DFT results

compound & space group & case & functional & remark & result & lab value \\
\hline
(100)-oriented alpha-cristobalite-like CO$_{2}$ surface & P4$_{1}$2$_{1}$2 & 6.1 Å thick & PBE & - & electron affinity χ 4.35 eV & - \\
(010)-oriented Ti$_{2}$N$_{2}$O surface & Cmc2$_{1}$ & 12.1 Å thick & PW91 & doubtful: it includes the strain energy of another functional's geometry & γ$_{surf}$ 1.41 J/m² & - \\
(111)-oriented fcc Co surface & - & 6.1 Å thick & PBE & - & work function 5.00 eV & Co (fcc, Fm-3m): work function 5 eV \\
LiAg2 & P2/m & (001) surface, 13.5 Å film & PET-OMat-S (machine-learned potential) & - & γ$_{surf}$ 0.68 J/m² & - \\
Ge7Si & C2/m & - & PBE & - & formation enthalpy 0.02 eV per atom & - \\
ordered Ni$_{3}$Ge$_{0.5}$Si$_{0.5}$ & P4/mmm & aluminum incorporated on the nickel sublattice (AlNi) (next to 8 Ni and 4 Si), dopant: Al, 16.7% & PBEsol & - & DOS within ~0.4 eV of E$_{F}$ 0.619 states/eV per atom & - \\
Zr$_{2}$PbBaO$_{6}$ & Pmm2 & fluorine incorporated on the oxygen sublattice (FO) (4-fold site), dopant: F, 8.33% & PBE & - & unit-cell edge length a 4.229 angstrom; unit-cell parameter b 8.475 angstrom; lattice constant c 4.285 angstrom; mean dopant–neighbour distance over the 2 closest atoms 2.271 angstrom; ΔV$_{atom}$/V$_{atom}$ 1.558 % & - \\
(001)-oriented ZnMg$_{2}$ surface & C2/c & 12.5 Å thick & PBE & - & DOS within ~0.2 eV of E$_{F}$ 0.359 states/eV per atom & - \\
Cu2SnS3 & Cc & Hg substituting for Cu (site 2 of 2), 8.33% Hg & PBE+D3 & - & calculated electronic gap between occupied and empty levels 0.000 eV & - \\
BiSb$_{3}$Se$_{2}$Te$_{4}$ & - & 2D sheet & PBEsol & - & ionisation energy 5.05 eV & - \\
SnTaS$_{4}$ & P2/m & 2D sheet, layer count 1 & r2SCAN+D3(BJ) & - & formation enthalpy -0.78 eV per atom & - \\
InGaAlPAs2 & Pm & - & PET-MAD-S 1.6 (machine-learned potential) & - & formation enthalpy -0.48 eV per atom & - \\